Calculated properties

Y2CuZn4Al3 (space group #115) / r²SCAN / wavelength (dip in reflectance): 480 nm / reflectance (dip in reflectance): 48 %
Nb3Ni2 (space group #139) / r²SCAN / wavelength (dip in reflectance): 740 nm / reflectance (dip in reflectance): 57 %